Computed values

## SiH₂Cl on Co/Si-terminated CoSi(100) with preadsorbed Cp (1.9 nm⁻²), slab cell with a surface area of 1.56 nm²
rev-vdW-DF2 results
shortest bond from adsorbate Si to surface Co: 2.25 Å
shortest bond from adsorbate Si to surface Si: 2.70 Å
shortest bond from adsorbate H to surface Co: 1.58 Å
longest Si-H bond length within the adsorbate: 1.77 Å
Si-Cl bond length within the adsorbate: 2.15 Å